Simulation summary

Q: What does scalar-relativistic r²SCAN give for a two-atom system of uncharged Si and Ar in free space (lowest state found, referenced to the free atoms) (remark: not checked against measurements)?
A: The interaction energy (0.45 Å apart) is 865.4 eV, the interaction energy (0.5 Å apart) is 642.0 eV, the interaction energy (0.6 Å apart) is 379.6 eV, the interaction energy (0.7 Å apart) is 243.7 eV, the interaction energy (0.8 Å apart) is 166.7 eV and the interaction energy (0.9 Å apart) is 116.5 eV.

Q: What does DFT-r2SCAN give for an In atom (neighbours O at 2.05, 2.10, 2.10, 2.20 and 2.20 Å; nearest metal Zn at 2.98 Å; 5.02 Å from the defect) at an O vacancy (charge +1; the missing O was bonded to 3 In and 1 Ga; nearest metals In at 2.0 Å, In at 2.2 Å, In at 2.3 Å, Ga at 2.9 Å and Zn at 3.2 Å) in amorphous In-Ga-Zn oxide (In:Ga:Zn = 3:1:2) (remark: a learned potential made the glass; this form is never the stable one in HSE06)?
A: The net s spin on the atom (in its PAW sphere) is 0.001 electrons, the net p spin on the atom (in its PAW sphere) is 0.001 electrons and the net d spin on the atom (in its PAW sphere) is 0.000 electrons.

Task: estimate the HSE06 on r²SCAN geometries result for an O atom (neighbours Zn at 1.96 Å (which has 4 O), In at 2.10 Å (4 O), In at 2.16 Å (6 O), Ga at 2.19 Å (5 O); 3.34 Å from the defect) at an O vacancy (charge +1; the missing O was bonded to 1 In and 3 Zn; nearest metals Zn at 1.8 Å, In at 2.0 Å, Zn at 2.5 Å, Zn at 2.8 Å and Zn at 3.7 Å) in amorphous In-Ga-Zn oxide (In:Ga:Zn = 5:1:6) (remark: a learned potential made the glass; it may ionize in a larger cell; this form is never the stable one in HSE06).
Answer: net s spin on the atom (in its PAW sphere) 0.008 electrons and net p spin on the atom (in its PAW sphere) 0.103 electrons

Q: What does PBE0-D3(BJ) on r²SCAN+rVV10 geometries give for the reaction B-O + H2O → B-OH + H-O of one molecule with one B-O bond in borosilicate glass with four B to 15 Si (modelled as Si30B8O72) (at one 1.36 Å bond picked as typical, with the attacked B bonded to 3 O, and the leaving O to 1 B and 1 Si at an angle of 150° to the bond) (remark: the same calculation in r2SCAN+rVV10 missed its lab check on reaction energies; the glass is a bond-switching model)?
A: The reaction energy (from the free gas and the empty glass, negative if favourable) is -0.20 eV.

Q: What does r²SCAN ΔSCF give for a-InGaZnO (In:Ga:Zn = 2:1:1) (no defects, quench #1) (remark: such values missed their lab check; a learned potential made the glass)?
A: The change in the mean binding-energy difference O 1s less In 3d (relative to crystalline In2O3) is -0.01 eV, the change in the mean binding-energy difference O 1s less Ga 2p (relative to crystalline β-Ga2O3) is -0.31 eV and the change in the mean binding-energy difference O 1s less Zn 2p (relative to crystalline ZnO) is -0.48 eV.

Q: What does ωB97M-V//r²SCAN+rVV10 give for the reaction O-H* + Ru(PhEt)(Et-chd) → O-Ru(PhEt)(Et-chd·H)* (Ru(PhEt)(Et-chd) = (1-ethyl-1,4-cyclohexadiene)(ethylbenzene)ruthenium) at a full inhibitor layer of bis(dimethylamino)dimethylsilane (bound by SiMe2(NMe2)2 + H* → SiC4H12N* + C2H7N; 0.7 per nm²) on methyl-functionalized amorphous SiO2 (model of SiOCH) with 2.8 Si-CH3/nm² and 1.4 OH/nm² (simulation cell cross-section 1.45 nm²) (remark: not checked against measurements; one patch of a glass that a learned potential made; the slab may have a lower form)?
A: The transition-state energy (relative to the separated reactants) is 1.00 eV, the activation barrier (from the adsorbed state) is 1.83 eV, the shift of the transition-state energy by the inhibitor (inhibited less uninhibited surface, each at its best site) is 0.52 eV and the reaction energy (from the separated reactants to the adsorbed products) is -0.22 eV.

Q: What does DFT-r2SCAN give for Al_Si–C_Si in beta-trisilicon tetranitride (charge -1, Cs symmetry, local vibrational mode: the 2nd highest of 2, in a phonon gap) (remark: its lab check passed, but had no case like this)?
A: The isotope shift of the harmonic wavenumber (¹³C in place of ¹²C at the defect's C) is -6.7 cm-1.

Task: estimate the PBEsol ΔSCF on r²SCAN+rVV10 geometries result for a surface Al atom (bonded to 6 Ni and 4 Al, and to C of the adsorbate; level with the adsorbate-free surface's top heavy atom) beside intact adsorbed CH3 on bare NiAl (110) substrate (θ = 1.08 nm⁻²) (remark: its lab check passed, but had no case like this).
Answer: core-level Al 2p3/2 binding-energy shift (relative to the substrate's own line) 0.21 eV

Task: estimate the HSE06//r²SCAN+rVV10 result for the reaction HF(g) → HF(surface, split or whole) on fluorinated α-Al2O3(0001), with 15.3 bridging F per nm², after adsorbing 0.7 HF per nm² (1.37 nm² cell) (remark: not checked against measurements).
Answer: mean reaction energy (from zero up to this coverage) -0.05 eV

Q: What does ωB97X-D3(BJ) give for gaseous InMe(SiMe3)⁻ (singlet, anion of: methyl(trimethylsilyl)indium)?
A: The zero-point energy is 3.924 eV.

Q: What does PBEsol on rescaled r²SCAN geometries give for the bound vacancy–sulfur pair in palladium [Fm-3m] (exposed to H2S and H2 at 1 bar each, equilibrium vacancy population, compound formation suppressed) (remark: not checked against measurements; run without spin, though r2SCAN would give the crystal moments)?
A: The log10 of the solubility in S atoms per host atom (100 °C) is -2.2.

Task: estimate the rev-vdW-DF2 result for the reaction Ti(C2H5)CpCl2* → Ti(C2H4)CpCl2* + H* on Al-terminated Al3Ti(110) (remark: the barrier may be too low, as DFT didn't follow the whole path; the barrier may be far too high, as the path may not begin at the reactant's lowest pose).
Answer: C-H distance in the transition state (breaking bond) 1.78 Å, magnitude of the transition state's imaginary frequency (rigid slab) 684 cm-1, net Bader charge on the adsorbate in the transition state -1.04 e and zero-point correction to the forward barrier -0.07 eV

Task: estimate the DFT-r2SCAN result for N on O's site in amorphous InGaZnO4 of low density (5.53 g/cm³) (at an O site originally bonded to Ga at 1.86 Å, Zn at 1.96 Å, In at 2.11 Å) (remark: a learned potential made the glass; not checked against measurements, and a related check on crystals missed; a single hole may be bound too weakly; one site in one model).
Answer: effective correlation energy U 0.18 eV

Q: What does r²SCAN on PBEsol geometries give for randomly distributed substitutional Si on Ru sites in elemental ruthenium [P6_3/mmc] (concentration of 3.1 per 100 host sites)?
A: The rough share of the projected density of states at the Fermi level (on Ru) is 100 % and the rough share of the projected density of states at the Fermi level (on Si) is 0.0 %.

Task: estimate the harmonic transition-state theory on rev-vdW-DF2 result for loss of one O atom from adsorbed MoO2Br2 to the surface, forming MoOBr2* and O*, on Si-terminated Mo3Si(110) (remark: this method missed its lab check on barriers; it probably has a faster way to split).
Answer: log10 of the forward rate constant in s⁻¹ (200 °C) 5.3, log10 of the forward rate constant in s⁻¹ (300 °C) 6.7, log10 of the forward rate constant in s⁻¹ (400 °C) 7.7, log10 of the backward rate constant in s⁻¹ (300 °C, per site at unit coverages) 6.8 and log10 of the reaction probability per collision from the gas (300 °C) 0.0

Q: What does rev-vdW-DF2 give for subsurface N interstitial in Pt(111) (most stable subsurface site at depths of 2.15 to 4.3 Å, 2.1 N per nm²)?
A: The height of N above the clean surface's top atoms is -2.82 Å, the distance from N to the nearest Pt is 1.93 Å and the Bader charge of N is -0.62 e.

Q: What does ωB97M(2)//PBE0-D3(BJ) give for the gas-phase reaction Si3H8 + HF → SiH2(SiH3)F + SiH4 (remark: not checked against measurements)?
A: The reaction enthalpy at 298 K is -115.5 kJ/mol.

Q: What does DFT (LDA) give for perovskite SrTiO3:Mg,Ta (1 Mg_Ti + 2 Ta_Ti per 4 f.u.) (most stable configuration found, fully relaxed, P-1 symmetry, pseudocubic a ≤ b ≤ c) (remark: not checked against measurements; omits the quantum motion that keeps real SrTiO3 non-polar; includes local shifts around the defects)?
A: The ionic polarization from formal charges is 0.0 μC/cm².

Q: What does rev-vdW-DF2 give for the reaction Co(tmeda)Cl2* → Co(tmeda)Cl* + Cl* on Co/Si-terminated CoSi(100) (tmeda: tetramethylethylenediamine)?
A: The Co-Cl distance in the transition state (breaking bond) is 3.27 Å, the magnitude of the transition state's imaginary frequency (rigid slab) is 54 cm-1, the net Bader charge on the adsorbate in the transition state is -0.88 e and the zero-point correction to the forward barrier is -0.01 eV.

Q: What does scalar-relativistic r²SCAN give for a two-atom system of uncharged Ar and Y in free space (lowest-energy electronic solution found)?
A: The highest occupied orbital energy (2 Å apart) is -2.68 eV, the highest occupied orbital energy (2.2 Å apart) is -2.54 eV, the highest occupied orbital energy (2.4 Å apart) is -2.69 eV, the highest occupied orbital energy (2.6 Å apart) is -2.82 eV, the highest occupied orbital energy (2.8 Å apart) is -2.93 eV and the highest occupied orbital energy (3 Å apart) is -3.00 eV.

Task: estimate the transition-state theory on optB88-vdW//r²SCAN+rVV10 result for the reaction Zr(NMe2)4 → C8H23N4Zr* + H* (by C-H scission; Zr(NMe2)4 = tetrakis(dimethylamido)zirconium) at a full inhibitor layer of bis(dimethylamino)dimethylsilane (bound by SiMe2(NMe2)2 → SiC4H12N* + C2H6N*; 1.3 per nm²) on clean (110) facet of W (1.48 nm² periodic slab, gas held at 10 Pa) (remark: not checked against measurements; assumes that the H is carried off; other bonds change too; with estimated vibrations).
Answer: log10 of the net rate per site in s⁻¹, ignoring competing reactions (150 °C) -14.7, log10 of the net rate per site in s⁻¹, ignoring competing reactions (250 °C) -13.2 and log10 of the net rate per site in s⁻¹, ignoring competing reactions (350 °C) -12.2

Task: estimate the harmonic transition-state theory on rev-vdW-DF2 result for the splitting of SiH3CH3* into CH3* and SiH3* on the tetragonal WSi2(112) surface with silicon as the outermost layer (remark: this method missed its lab check on barriers).
Answer: log10 of the forward rate constant in s⁻¹ (200 °C) -1.5, log10 of the forward rate constant in s⁻¹ (300 °C) 0.7, log10 of the forward rate constant in s⁻¹ (400 °C) 2.2, log10 of the backward rate constant in s⁻¹ (300 °C, per site at unit coverages) -9.1 and log10 of the reaction probability per collision from the gas (300 °C) -11.5

Task: estimate the LC-ωPBE-D3(BJ)/SMD//B3LYP-D4 with no outer waters result for the aqueous equilibrium [SbCl3(H2O)] + Cl⁻ ⇌ [SbCl4(H2O)]⁻ (remark: the same calculation in ωB97M-V/SMD missed its lab check; the method's mean absolute error on like measurements is 8.8 log units).
Answer: log10 of the binding constant at 25 °C 3.5

Q: What does optB88-vdW//r²SCAN+rVV10 give for HfCl4 adsorbed on a full inhibitor layer of pivalic acid (bound by tBuCOOH → C5H9O2* + ½ H2; 3.4 per nm²) on clean (111) facet of Cu (simulation cell cross-section 1.48 nm²) (remark: not checked against measurements)?
A: The molecular adsorption energy (negative if bound) is -0.46 eV.